DFT results

- SSeW, 2D sheet: r2SCAN (remark: doubtful) E$_{vac}$ − E$_{CBM}$ 3.29 eV
- Co2OS [P-6m2], at 5 GPa: PBEsol lowest zone-center optical phonon frequency (negative if imaginary) 162.6 cm⁻¹